Simulation summary

1. Mo$_{3}$Si/InAs(110) Schottky junction: r²SCAN with HSE06 band edges (remark: this method failed a lab check: a barrier's change between two contacts on one III–V crystal; this method failed a lab check: a barrier's change between two nitrides or other such compounds on Si or Ge) electron barrier height -0.607 eV, hole barrier height 0.857 eV
2. WSi$_{2}$N$_{4}$ monolayer contacted by TiSe$_{2}$: r²SCAN+rVV10 with HSE06 band edges (remark: this method failed a lab check: a barrier's change between two contacts, against spectra) electron barrier height 2.29 eV, hole barrier height 0.399 eV
3. tetragonal Nb$_{5}$Se$_{4}$(100)/tetragonal Li$_{2}$CN$_{2}$(101) interface, fit 2: r²SCAN+rVV10 with HSE06 band edges (remark: this method failed a lab check: a barrier's change between two metals on one substrate) electron barrier height 2.69 eV, hole barrier height 2.23 eV
4. body-centered tetragonal In(101)/orthorhombic Si$_{2}$N$_{2}$O(010) interface: r²SCAN+rVV10 with HSE06 band edges (remark: this method failed a lab check: a barrier's change between two metals on one substrate) electron barrier height 4.17 eV, hole barrier height 2.48 eV
5. Heusler Co$_{2}$MnGe(100)/cubic CaS(100) interface: r²SCAN+rVV10 with HSE06 band edges (remark: this method failed a lab check: a barrier's change between two metals on one substrate) electron barrier height 0.710 eV, hole barrier height 2.69 eV
6. Mo(110) in contact with CaO(110) (rock salt structure): r²SCAN+rVV10 with HSE06 band edges electron barrier height 1.63 eV
7. fcc Ag(100)/orthorhombic AgCuS(110) interface, fit 3: r²SCAN+rVV10 with HSE06 band edges (remark: this method failed a lab check: a barrier's change between two metals on one substrate) electron barrier height 0.632 eV, hole barrier height 0.496 eV
8. CsCl-type YbPd(110)/tetragonal HgCdTe$_{2}$(100) [zincblende (110)] interface: r²SCAN+rVV10 with HSE06 band edges (remark: this method failed a lab check: a barrier's change between two metals on one substrate) electron barrier height -0.519 eV, hole barrier height 0.951 eV